Computed values

tetragonal RhNb$_{2}$Ta$_{3}$ [P4/mmm, #123]
functional: SevenNet-l3i5 (machine-learned potential)
E$_{f}$: -0.23 eV per atom

tetragonal Zn$_{2}$Pt$_{6}$V$_{3}$Nb [I4mm, #107]
functional: r2SCAN meta-GGA
E$_{f}$: -0.64 eV per atom